hybrid DFT (HSE06) gives substitutional Zn on the Al site paired with a H interstitial defect (Zn_Al–H_i) in AlN (aluminium nitride) (charge -1, spin 1/2, about Cs symmetry, nucleus: H with 3 Al at 1.96 to 2.05 Å and 3 N at 2.07 to 2.14 Å, part of the defect and with the most spin) (remark: this charge is never the stable one) a smallest-magnitude principal value of the ¹H hyperfine tensor of 1128 MHz, an intermediate-magnitude principal value of the ¹H hyperfine tensor of 1129 MHz and a largest-magnitude principal value of the ¹H hyperfine tensor of 1132 MHz. hybrid DFT (HSE06) predicts that Sc on Hf's site next to interstitial H in HfZrO4 [Pc] (polar orthorhombic phase, Hf and Zr in alternate (001) planes, charge +1, spin 1/2, about C1 symmetry, nucleus: H with 1 O at 0.98 Å, 1 Sc at 2.28 Å and 1 Zr at 2.49 Å, part of the defect, 3.14 Å from the atom with the most spin) has a smallest-magnitude principal value of the ¹H hyperfine tensor of -1.74 MHz, an intermediate-magnitude principal value of the ¹H hyperfine tensor of -2.70 MHz and a largest-magnitude principal value of the ¹H hyperfine tensor of 3.70 MHz. hybrid DFT (HSE06) gives substitutional vanadium on the Si site paired with a H interstitial defect in 4H-carborundum (4H polytype, charge -1, spin 1/2, on the hexagonal site of Si, about Cs symmetry, nucleus: H with 1 V at 1.66 Å and 2 Si at 1.86 to 1.91 Å, part of the defect, 1.66 Å from the atom with the most spin) (remark: a mean over unlike nuclei or directions) a smallest-magnitude principal value of the ¹H hyperfine tensor of 2.50 MHz, an intermediate-magnitude principal value of the ¹H hyperfine tensor of -45.0 MHz and a largest-magnitude principal value of the ¹H hyperfine tensor of -51.5 MHz.